Simulation summary

RPBE//rev-vdW-DF2 predicts that RhH(CO)4* dissociation into RhH(CO)3* and CO* on O-precovered Rh(111) (7.9 O/nm²) (periodic surface cell of 1.01 square nanometres) (remark: a ligand is bound by another atom than usual; the layer rearranges into a higher form than its reference, and a lower one may exist; an adsorbed state may be short-lived; it may split as it lands; the search may have missed a lower arrangement of the layer; no saddle, and the path may rise further; the reactant is unbound in this method, so this means little) has a maximum energy along the proposed reaction path, relative to the adsorbed reactant of 0.13 eV. r²SCAN+rVV10//rev-vdW-DF2 gives the reaction AlH(CH3)2* → AlH(CH3)* + CH3* on Al-terminated γ-TiAl(110) precovered with 17.5 Al per nm² (periodic surface cell of 1.37 square nanometres) (remark: the same calculation in rev-vdW-DF2 missed its lab check on clean surfaces' barriers; an adsorbed state may be short-lived; the barrier may be far too high, as the top wasn't joined to the reactant; no saddle, as the path falls straight to the products; the slab's lower magnetic state isn't used) a maximum energy along the proposed reaction path, relative to the adsorbed reactant of 0.32 eV. rev-vdW-DF2 predicts that the elementary step Si3H8* → SiH3SiH2SiH2* + H* on the Co/Si-terminated CoSi(100) surface precovered by 1.3 iPr-amd nm⁻² (1.56 nm² cell, iPr-amd: N,N'-diisopropylacetamidinate) (remark: this method missed its lab check on clean surfaces' barriers; an adsorbate has partly split; an adsorbed state may be short-lived; it may split as it lands; no saddle, as the path falls straight to the products) has a maximum energy along the proposed reaction path, relative to the adsorbed reactant of 0.23 eV. rev-vdW-DF2 gives SiH2Br2(ads) → SiHBr2(ads) + H(ads) on tetragonal MoSi2(110) (Mo/Si termination) (remark: this method missed its lab check; it probably has a faster way to split; no saddle was found on the path) a maximum energy along the proposed reaction path, relative to the adsorbed reactant of 0.01 eV and a highest energy on the proposed pathway, relative to the vapor-phase reactant of -2.15 eV. rev-vdW-DF2 predicts that MoO2Br(a) → MoOBr(a) + O(a) on the Si-terminated (110) face of Mo5Si3 (remark: this method missed its lab check; the barrier may be far too high, as the top wasn't joined to the reactant; no saddle, as the path falls straight to the products) has a maximum energy along the proposed reaction path, relative to the adsorbed reactant of 0.44 eV. r²SCAN+rVV10//rev-vdW-DF2 gives surface reaction Al(CH3)2Cl* → Al(CH3)Cl* + CH3* over Al-terminated D0_23-ZrAl3(110) (remark: the same calculation in rev-vdW-DF2 missed its lab check; no saddle, as the path falls straight to the products; the top lies below the separated reactants or products) a maximum energy along the proposed reaction path, relative to the adsorbed reactant of -0.03 eV and a highest energy on the proposed pathway, relative to the vapor-phase reactant of -1.65 eV. RPBE//rev-vdW-DF2 gives the TaCl4–Cl bond-breaking step TaCl5* → TaCl4* + Cl* on Si-terminated TaSi2(10-12) with 3.9 N(CH3)2 nm⁻² preadsorbed (periodic surface cell of 1.53 square nanometres) (remark: the layer rearranges into a higher form than its reference, and a lower one may exist; the barrier may be far too high, as the top wasn't joined to the reactant; no saddle, as the path falls straight to the products; the reactant is unbound in this method, so this means little) a maximum energy along the proposed reaction path, relative to the adsorbed reactant of 3.44 eV. r²SCAN+rVV10//rev-vdW-DF2 gives MoO2F2(ads) → MoO2F(ads) + F(ads) on Mo(110) at a Si precoverage of 10.7 nm⁻² (periodic surface cell of 1.12 square nanometres) (remark: the same calculation in rev-vdW-DF2 missed its lab check on clean surfaces' barriers; the surface itself rearranges; an adsorbed state may be short-lived; no saddle, as the path falls straight to the products) a maximum energy along the proposed reaction path, relative to the adsorbed reactant of 0.26 eV. r²SCAN+rVV10//rev-vdW-DF2 gives the dissociation of adsorbed HI into adsorbed H and I on Ir(111) with 2.9 preadsorbed CH2CHCH2 per nm² (periodic surface cell of 1.03 square nanometres) (remark: the same calculation in rev-vdW-DF2 missed its lab check on clean surfaces' barriers; an adsorbed state may be short-lived; no saddle, as the path falls straight to the products) a maximum energy along the proposed reaction path, relative to the adsorbed reactant of 0.04 eV. RPBE//rev-vdW-DF2 predicts that the reaction Al(iPr-amd)(C2H5)* → Al(iPr-amd)* + C2H5* on Al-terminated NiAl(100) (iPr-amd: N,N'-diisopropylacetamidinate) (remark: the barrier may be far too high, as the top wasn't joined to the reactant; no saddle, as the path falls straight to the products) has a maximum energy along the proposed reaction path, relative to the adsorbed reactant of 0.20 eV. rev-vdW-DF2 predicts that the surface reaction SiC(CH3)(NCH3)2(ads) → Me-amd(ads) + Si(ads) on Co(0001) (Me-amd: N,N'-dimethylacetamidinate) (remark: this method missed its lab check; no saddle was found on the path) has a maximum energy along the proposed reaction path, relative to the adsorbed reactant of 0.00 eV.